{"compound": "ZnO (P63mc) with Mn on 6.25% of the Zn sites (2.6×10²¹ cm⁻³)", "system": "periodic array of neutral dopants, at the undoped r2SCAN lattice, no spin-orbit coupling", "method": "DFT-r2SCAN", "remark": "not checked against measurements; the valence band edge is ill-defined", "calculated mean energy of the second-lowest majority-spin Mn d level in the gap (above the valence band edge) [eV]": 0.86, "calculated bottom of the second-lowest majority-spin Mn d level in the gap (above the valence band edge) [eV]": 0.58, "calculated top of the second-lowest majority-spin Mn d level in the gap (above the valence band edge) [eV]": 1.13, "filling of the second-lowest majority-spin Mn d level in the gap [%]": 100, "share on Mn of the second-lowest majority-spin Mn d level in the gap [%]": 68}